When gaseous CF2Br (name: bromodifluoromethyl radical) is calculated with ωB97M-V//ωB97X-D3(BJ), the bromine 4p content of the orbital containing the added electron in the relaxed negative ion is 65 %, the carbon 2p content of the orbital containing the added electron in the relaxed negative ion is 16 %, the carbon 2s content of the orbital containing the added electron in the relaxed negative ion is 10 %, the fluorine 2p content of the orbital containing the added electron in the relaxed negative ion is 7 % and the RMS radius of the excess-electron orbital in the relaxed anion is 1.8 Å.